First-principles data

compound & space group & system & functional & remark & result \\
\hline
wurtzite-derived Mg$_2$PN$_3$ & - & iron substituting for phosphorus, 1/6 substitution & GGA-PBEsol & - & cell spin magnetic moment 1 Bohr magnetons; highest spin magnetic moment among all atomic sites 0.669 Bohr magnetons \\
orthorhombic Cd$_2$Rb$_3$KCl$_4$Br$_4$ & Amm2 & - & GGA-PBEsol & - & atomic volume 32.0 Å³/atom \\
NiGaO$_3$ & R$\bar{3}$ & - & DFT-LDA & - & density of electronic states g(E) within roughly 0.2 eV on either side of the Fermi level 0.434 states/eV per atom; electron spin polarization in an energy window around E$_F$ 99.57 %; highest spin magnetic moment among all atomic sites 0.729 Bohr magnetons \\
Sr$_4$Pt$_3$Ga & Pmm2 & neutral strontium vacancy defect (next to 6 Pt), 32-atom host supercell & GGA-PBEsol & - & density of electronic states g(E) within roughly 0.4 eV on either side of the Fermi level 0.501 states/eV per atom \\
RuCo2NiPtAl5 & Amm2 & - & PET-OMat-S (machine-learned potential) & - & bulk modulus K 175 GPa \\
(11$\bar{2}$0)-oriented Ti$_4$CP$_2$N surface & P$\bar{3}$m1 & 6.3 Å thick film & HSEsol & - & calculated band-gap energy 0.00 eV \\
Ti$_4$MoC$_4$N & R$\bar{3}$m & ruthenium substituting for molybdenum, 1/4 substitution & SG4 & - & density of electronic states g(E) within roughly 0.4 eV on either side of the Fermi level 0.310 states/eV per atom \\
In$_2$AlPAs$_2$ & P3m1 & neutral indium antisite on the arsenic site (site 2 of 4), 48-atom supercell, elemental reference states & PET-OMat-S (machine-learned potential) & - & energy of formation 2.57 eV \\
La$_2$Te$_3$MoO$_{12}$ & Pnma & bismuth substituting for tellurium (6-fold site), 1/12 substitution & AM05 & - & cell spin magnetic moment 1.002 Bohr magnetons; highest spin magnetic moment among all atomic sites 0.239 Bohr magnetons \\
RuIr$_3$Co$_3$ & P6$_3$/m & iron substituting for ruthenium, 1/4 substitution & PBEsol+DMFT & - & largest paramagnetic-state d-shell local moment at long times 2.019 Bohr magnetons; maximum short-time (τ = 0) d-shell moment 2.498 Bohr magnetons \\
BaAg$_2$SnSe$_3$Te & P1 & zinc substituting for silver (site 1 of 2), 1/8 substitution & GGA-PBEsol & - & cell length a 6.589 Å; cell parameter along the b axis 6.639 Å; lattice parameter c 6.745 Å; ⟨d$_{NN}$⟩ (dopant site, 5-fold coordination) 2.697 Å; change in average atomic volume 0.466 % \\
Y2Pt3NiGe4 & C222 & - & BLYP & doubtful: the cells may differ in a second way, such as a distortion that only some of them made, so their differences needn't come from the stated change & density of electronic states g(E) within roughly 0.4 eV on either side of the Fermi level 0.550 states/eV per atom \\